Q: What does DFT-r2SCAN give for the (11-20) surface of NiPt (P-6m2) (9.4 Å film)?
A: The average DOS within approximately ±0.2 eV of the Fermi level is 0.884 states/eV per atom, the spin polarization near the Fermi level is -59.71 % and the highest spin moment of any atom is 1.052 Bohr magnetons.

Task: estimate the DFT-PBEsol result for rhombohedral W$_4$Ti(0001) surface (R$\bar{3}$m, #166) (9.2 Å thick layer).
Answer: average DOS within approximately ±0.2 eV of the Fermi level 0.809 states/eV per atom

Task: estimate the PW91 result for monoclinic Sn$_2$Ni$_3$Sb$_2$(110) surface (C2/m, #12) (11.4 Å thick layer).
Answer: average DOS within approximately ±0.2 eV of the Fermi level 0.543 states/eV per atom

Task: estimate the vdW-DF-cx result for a (100) film of HgIn2 (about 9 Å thick) (remark: doubtful).
Answer: average DOS within approximately ±0.2 eV of the Fermi level 0.456 states/eV per atom